At the transition-state theory on HSE06-D3(BJ)//r2SCAN+rVV10 level, Mo(CO)6 adsorbed on a full inhibitor layer of CF3COOH (bound by CF3COOH + OH* → C2O2F3* + H2O; 3.6 per nm²), less one molecule per cell, on a-Al2O3 (7.2 OH/nm²) (surface cell area 1.11 nm², p = 10 Pa) (remark: not checked against measurements; one patch of a glass that a learned potential made; the slab has a lower form; with estimated vibrations) shows a lg θ_eq for molecular adsorption at 250 °C, with no reactions considered of -3.9.

At the HSE06//r2SCAN+rVV10 level, the removal of one surface atom as SiH(g) on H-covered Si(111) at 7.8 H atoms/nm², starting from the clean (2×2) reconstruction with adatoms and rest atoms (cell area 1.53 nm²) (remark: not checked against measurements; a rebuilt layer, which a real surface needn't reach; an upper bound) shows a removal energy at the easiest site found, with any ligands taken from the surface of 5.58 eV.

At the r²SCAN level, a Sb dopant on a Sn site (Sb_Sn) in cassiterite (stannic oxide) (in the q = +1 charge state) (remark: such values missed their lab check, which had only other elements) shows an initial-state chemical shift of the Sn 3d binding energy with respect to the defect-free host, averaged over 2 atoms located 3.2 Å from the center of the defect of 0.50 eV and an initial-state chemical shift of the Sn 3d binding energy with respect to the defect-free host, averaged over 3 atoms located 3.7 Å from the center of the defect of 0.36 eV.

According to harmonic transition-state theory on r2SCAN+rVV10//rev-vdW-DF2, the reaction NH* → H* + N* on Cu(111) (remark: the same calculation in rev-vdW-DF2 missed its lab check on barriers) has a log10 k_f(200 °C) in s⁻¹ of -8.1, a log10 k_f(300 °C) in s⁻¹ of -4.4, a log10 k_f(400 °C) in s⁻¹ of -1.7 and a 300 °C reverse rate constant per site at unit coverages, log10(k/s⁻¹) of 5.1.

At the r2SCAN+rVV10 level, a surface Ir atom (bonded to 9 Ir, and to N of the adsorbate; 1.2 Å below the adsorbate-free surface's top heavy atom) beside intact adsorbed NH2 on Ir(111), with a quarter layer of O in fcc hollows (2×2) (coverage 0.98 per nm²) shows a smallest bond length d(Ir–Ir) of 2.68 Å, a largest bonded Ir–Ir distance of 2.82 Å and a substrate–adsorbate bond distance d(Ir–N) of 2.05 Å.

According to r2SCAN-D4//ωB97X-D3(BJ), gaseous ZnFI (name: fluoroiodozinc) (remark: this method's mean absolute error is over its lab check's limit) has a first vertical ionization energy of 10.18 eV.

According to LAK on r2SCAN geometries, an In atom (bonded to 6 O; to 5 O without the defect; 2.61 Å from the defect) at interstitial H (charge +1; as a hydroxyl; nearest metals In at 2.6 Å, In at 2.8 Å, In at 2.9 Å, In at 3.2 Å and In at 3.3 Å) in amorphous In2O3 (remark: such values missed their lab check, which had only other elements; a learned potential made the glass; the sign means little, as η is near 1) has a ¹¹⁵In quadrupolar coupling constant C_Q of 225 MHz.

At the r²SCAN level, the 15 O atoms (those within 4 Å of the defect) at an O vacancy holding one H (charge +1; as H on metal; the missing O was bonded to 1 In and 3 Zn; nearest metals Zn at 1.9 Å, Zn at 1.9 Å, Zn at 2.3 Å, In at 2.4 Å and Ga at 3.6 Å) in melt-quenched amorphous InGaZnO4 (quench rate 270 K/ps) (remark: not checked against measurements; a learned potential made the glass; without the cell's charged background, about 0.2 eV higher per unit of positive charge) shows an initial-state ⟨E_B(defect) − E_B(no defect)⟩ for the O 1s level of the same atoms of 0.20 eV.

At the RPBE-D3//r2SCAN+rVV10 level, acetylacetone (enol) adsorbed on bare α-quartz SiO2(0001), closed by siloxane bridges (molecular adsorption, coverage 0.70 nm⁻²) (remark: not checked against measurements) shows an E_ads (negative for stable adsorption) of -0.47 eV.

At the r2SCAN+rVV10//rev-vdW-DF2 level, the reaction Mo(PF3)6(g) + Si2Cl6(g) + 3 H2(g) → MoSi2(s) + 6 PF3(g) + 6 HCl(g) (remark: this method missed its lab check, putting depositions too far uphill) shows an electronic energy change of the reaction, ΔE of 7.45 eV, a thermodynamic driving force as ΔG of reaction at 200 °C, each gas at 1 bar of 1.64 eV, a thermodynamic driving force as ΔG of reaction at 300 °C, each gas at 1 bar of 0.53 eV and a thermodynamic driving force as ΔG of reaction at 400 °C, each gas at 1 bar of -0.56 eV.

At the optB88-vdW//rev-vdW-DF2 level, SiF2N(CH3)2* → N(CH3)2* + SiF2* on Ni/Si-terminated NiSi(111) (remark: not checked against measurements) shows a reaction energy at infinite separation of the adsorbed species of 0.21 eV.

According to r²SCAN, missing oxygen atom in amorphous In-Zn oxide with an In-to-Zn atomic ratio of 1:5 (averaged over O sites with 1 In + 2 Zn neighbours) (remark: a learned potential made the glass; not checked against measurements) has a relative energy with respect to the average oxygen site, charge +2 of -0.10 eV.